Simulation summary

Task: estimate the rVV10 result for C22H18N4O6S2 (space group P21/c) (remark: doubtful).
Answer: hole mass (harmonic mean over directions) 3.662 m_e

Q: What does PET-OMat-S (machine-learned potential) give for trigonal Ir2Rh3Ag (space group No. 156)?
A: The lowest optical phonon at the zone centre (negative if imaginary) is 40.01 cm⁻¹.

Q: What does HSE06 hybrid DFT give for tetragonal LiCd2GaSe4 (space group No. 82)?
A: The calculated smallest direct gap is 2.238 eV and the hole mass (harmonic mean over directions) is 0.395 m_e.

Task: estimate the HSE06 hybrid DFT result for tetragonal Ca5Bi2O2 (space group No. 123).
Answer: volume 24.3 Å³/atom

Q: What does SevenNet-0 (machine-learned potential) give for trigonal TiWMn4 (space group No. 164)?
A: The lowest optical phonon at the zone centre (negative if imaginary) is 83.25 cm⁻¹.

Q: What does r²SCAN+rVV10 give for Ga6SeTe8 (space group P3m1)?
A: The density is 6.414 g/cm³, the mean distance to the nearest neighbour is 2.743 Å, the lattice constant a is 4.003 Å, the lattice constant c is 28.32 Å and the mean distance from the Ga site to its 6 nearest neighbours is 2.830 Å.

Q: What does HSE06 hybrid DFT give for CoRh2Se4 (space group C2/m)?
A: The magnetic moment is 0.43 μB/atom.

Task: estimate the PET-MAD-S 1.6 (machine-learned potential) result for Ba5SrLa2Zn8 (space group I4/mmm).
Answer: elastic constant C44 17.53 GPa, Poisson's ratio (Hill average) 0.263, longitudinal speed of sound in a polycrystal 3.117 km/s, transverse speed of sound in a polycrystal 1.767 km/s and elastic Debye temperature 186.0 K

Q: What does DFT (PBEsol) give for Ta3Nb3W4Mo4 (space group Amm2) (Amm2 order with 33% unlike pairs)?
A: The calculated band gap is 0.00 eV.

Task: estimate the DFT (PBEsol) result for Zr3VN (space group C2/m).
Answer: density of states within about 0.2 eV of the Fermi level 0.888 states/eV per atom

Task: estimate the DFT (PBEsol) result for Ba6SiGeO2 (space group P4/mmm).
Answer: elastic constant C44 24.77 GPa, Poisson's ratio (Hill average) 0.239, longitudinal speed of sound in a polycrystal 3.851 km/s, transverse speed of sound in a polycrystal 2.256 km/s and elastic Debye temperature 240.4 K

Task: estimate the DFT (PBEsol) result for orthorhombic MnPt2Al (space group No. 65) (remark: not the ground state).
Answer: formation energy -0.65 eV/atom